DFT results

formula; symmetry; system; method; result
CoCd2As2O8; P-1, triclinic; -; DFT-PBEsol; cell volume per atom 13.0 Å^3/atom
Y3PdAg2; P4/mmm; Au substituting for Pd, 1 in 4; r2SCAN+rVV10; substitution energy -0.11 eV